1. CuInSiS4 (I-4), Ni on Cu's site, in the growth that favours it most: r2SCAN with HSE06 band edges energy of formation for net charge +1 with the electron chemical potential at the VBM -0.58 eV, energy of formation for net charge 0 with the electron chemical potential at the VBM 0.49 eV, energy of formation for net charge -1 with the electron chemical potential at the VBM 2.81 eV
2. K2ZrGe2O7 (C2/c), Dy on K's site: r2SCAN with HSE06 band edges (remark: further charges may be stable) 300 K emission peak width (FWHM) for capture of a VBM hole by the 0 charge state 0.76 eV
3. CdZnTe2 (R3m), Ho on Cd's site: hybrid DFT (HSE06) (remark: 4f levels left out) (+/0) level relative to the valence band maximum 1.67 eV, donor ionization energy (+/0) 0.01 eV
4. ordered AgTe0.5S1.5 (Cc), Nb replacing Te (Nb_Te): r2SCAN with HSE06 band edges emission linewidth at 300 K for electron capture by the +1 charge state 0.36 eV